First-principles data

compound	space group	functional	hole mass (harmonic mean over directions) [m_e]	median energy of the optical transitions [eV]
tetragonal SnGe2Si5	I-42m	TASK	0.166	4.435